Computed values

r2SCAN+rVV10 gives initially bare Al(111), after adsorbing 29.0 O per nm² (0.83 nm² cell) (remark: a rebuilt layer, which a real surface needn't reach) a mean Bader charge after the modification (surface Al bonded to 1 O of the added atoms) of 0.46 e, a mean length of the intact back bonds to Al before the modification (surface Al bonded to 1 O of the added atoms) of 2.823 Å and a mean length of the intact back bonds to Al after the modification (surface Al bonded to 1 O of the added atoms) of 2.835 Å.